Crystal	Space group	System	Method	Density of states within about 0.2 eV of the Fermi level [states/eV per atom]	Energy relative to the unstrained cell [meV/atom]	Mean in-plane stress, positive in tension [GPa]
hexagonal Hf2GeN	P6_3/mmc, No. 194	-2.4% biaxial strain in the (0001) plane	HSE	0.288	12.69	-5.723